Calculated properties

Task: estimate the r2SCAN+rVV10 result for a free-standing ZrO₂ slab (parent phase: tetragonal P42/nmc, orientation: (110), cation layers: 6) (indexed with a = 3.6 Å, b = 3.6 Å, c = 5.2 Å, clean (2×1) slab, symmetry fixed) (remark: not checked against measurements; keeps its phase only while its symmetry is held).
Answer: in-plane surface stress τ in the direction of the 10.17 Å cell vector (positive in tension) -1.25 N/m, surface stress f⊥ (perpendicular to the 10.17 Å cell edge, positive for tension) 1.27 N/m and magnitude of the shear component of the surface stress along the 10.17 Å axis 0.79 N/m

Task: estimate the r2SCAN+rVV10 result for a free-standing (010) film of 6 cation layers cut from monoclinic (P21/c) HfO2 (2×1 cell, bare) (remark: not checked against measurements).
Answer: in-plane surface stress τ in the direction of the 10.17 Å cell vector (positive in tension) 0.90 N/m, surface stress f⊥ (perpendicular to the 10.17 Å cell edge, positive for tension) 5.22 N/m and magnitude of the shear component of the surface stress along the 10.17 Å axis 0.34 N/m